First-principles data

| formula | space group | system | theory | remark | result |
|---|---|---|---|---|---|
| Sc6GaN7 | I4/mmm | - | DFT (LDA) | - | formation energy from the elements -2.02 eV/atom |
| Ga2Al3Sb5 | I-4m2 | (100) surface, 4.3 Å film | DFT (LDA) | - | ionization potential 5.21 eV |
| InGa2P3 | C2/m | - | DFT (PBEsol) | doubtful | effective mass of electrons 0.24 m0 |
| NbW2C3 | P-6m2 | S substituting for C (next to 6 W), 1 in 12 | optB88-vdW | doubtful: it includes the strain energy of another functional's geometry | ΔE_sub 0.02 eV |